Simulation summary

Formula, Symmetry, Functional, Spontaneous electric polarisation (Ps) [μC/cm²]
ordered Sr0.25Ca0.75HfO3, Pmc21, "r²SCAN, at 0 K, by one route", 1.8
SrCa3Zr4O12, R3, "r²SCAN, at 0 K, by one route", 43.7
ordered Ba0.75Sr0.25TiO3, I4mm, "r²SCAN, at 0 K, by one route", 37.0